Q: What does r2SCAN meta-GGA give for the (010) PtPdTe2Se2 surface in P21/c (13.0 Å film)?
A: The mean NN distance is 2.578 Å, the film thickness measured between the outermost atomic centers is 11.44 Å and the minimum interatomic distance is 2.486 Å.

Q: What does DFT (PBEsol) give for the (10-10) Co5Al surface in P-62m (7.4 Å film)?
A: The surface energy is 2.93 J m-2.

Q: What does HISS give for the (11-20) BaNbRhO6 surface in P312 (7.9 Å film)?
A: The VBM depth below vacuum is 7.55 eV.

Q: What does HSE06 hybrid DFT give for Bi substituting for Sn in Pd2CuSn in P4/mmm (1 in 8)?
A: The DOS near E_F (about ±0.4 eV) is 0.342 states/eV per atom.

Task: estimate the HSE06 hybrid DFT result for a Se_Te center (site 2 of 2) in In4SbTe3 in I4/mmm (1 in 12) (remark: doubtful: it includes the strain energy of another functional's geometry).
Answer: substitution energy -0.24 eV

Q: What does DFT (PBEsol) give for a neutral F interstitial in SnHfGe2O7 in C2 (33-atom cell, from the pure elements)?
A: The energy of formation is -2.03 eV.

Task: estimate the HSE06 hybrid DFT result for FrRbCu2Te2 in Cm.
Answer: volume 35.6 Å³/atom

Task: estimate the HSE06 hybrid DFT result for PdNi2B in Cmcm (remark: doubtful: it relaxed to a cell whose proportions differ from the given one's by over 8%).
Answer: DOS near E_F (about ±0.4 eV) 0.366 states/eV per atom